We ran G0W0@ωB97X-D3(BJ)//ωB97X-D3(BJ) on gaseous Ni(OH)(dmap) (name: (1-dimethylamino-2-propoxo)(hydroxo)nickel) (remark: not checked against measurements) and found that its IE of occupied level 31, numbered from the top with degenerate levels merged is 14.9 eV, its IE of occupied level 32, numbered from the top with degenerate levels merged is 15.2 eV, its IE of occupied level 33, numbered from the top with degenerate levels merged is 15.7 eV, its IE of occupied level 34, numbered from the top with degenerate levels merged is 15.8 eV, its IE of occupied level 35, numbered from the top with degenerate levels merged is 16.3 eV and its IE of occupied level 36, numbered from the top with degenerate levels merged is 16.4 eV.